crystal  functional  Sc-O distance to the leaving ligand in the reactant [Å]  total Wiberg-Mayer bond order to the leaving ligand  relaxed force constant of the bond that breaks [N/m]  Bader charge on the leaving ligand in the reactant [e]  electronic dissociation energy to unrelaxed fragments [kJ/mol]
gas-phase reaction Sc(OEt)3 → Sc(OEt)2 + OEt  PBE0-D3(BJ)  1.873  0.89  343  -0.70  473